formula  symmetry  case  theory  CBM deformation potential E_def [eV]
rhombohedral ordered Mg0.5Zn0.5Te0.5Se0.5  R3m, #160  -  strained cells' levels (r2SCAN, without spin-orbit coupling)  5.1
monoclinic yttrium oxytungstate  -  -  strained cells' levels (r2SCAN, without spin-orbit coupling)  0.5
tetragonal ordered Mg0.2Zn0.8Se  I-4, #82  temperature: 600, bands: hse06, carriers: electrons, doping: 19  strained cells' levels (r2SCAN, without spin-orbit coupling)  5.6
chalcopyrite CdSiSb2  -  -  strained cells' levels (r2SCAN, without spin-orbit coupling)  7.3
cubic NbCoSn  F-43m, #216  -  strained cells' levels (r2SCAN, without spin-orbit coupling)  0.3
monoclinic BiRuTe  P21/c, #14  temperature: 600, bands: hse06, carriers: electrons, doping: 19  strained cells' levels (r2SCAN, without spin-orbit coupling)  2.4
tetradymite-type Bi2Te2Se  R-3m, #166  -  strained cells' levels (r2SCAN, without spin-orbit coupling)  4.6
trigonal ordered Mg0.8Cd0.2Se  P3m1, #156  -  strained cells' levels (r2SCAN, without spin-orbit coupling)  3.0
orthorhombic ScGaO3  Pnma, #62  -  strained cells' levels (r2SCAN, without spin-orbit coupling)  4.4
tetragonal ordered AgIn0.5Ga0.5Se2  I-4, #82  -  strained cells' levels (r2SCAN, without spin-orbit coupling)  4.6
trigonal ZrSnSe4  P-3m1, #164  temperature: 900, bands: hse06, carriers: electrons, doping: 19  strained cells' levels (r2SCAN, without spin-orbit coupling)  1.3
monoclinic SiTeS  P21/c, #14  -  strained cells' levels (r2SCAN, without spin-orbit coupling)  0.8
schafarzikite-type MgSb2O4  -  -  strained cells' levels (r2SCAN, without spin-orbit coupling)  3.8
defect chalcopyrite HgIn2Te4  -  -  strained cells' levels (r2SCAN, without spin-orbit coupling)  3.6
chalcopyrite copper aluminum selenide  -  -  strained cells' levels (r2SCAN, without spin-orbit coupling)  6.4
monoclinic K2ThS3  C2/m, #12  -  strained cells' levels (r2SCAN, without spin-orbit coupling)  2.9